formula  space group  functional  density [g/cm³]  ΔE vs. competing phases [meV atom⁻¹]  crystal binding energy relative to isolated atoms [eV/atom]
cesium magnesium chloride Cs<sub>3</sub>MgCl<sub>5</sub>  #140  r2SCAN+rVV10  3.28  17  3.52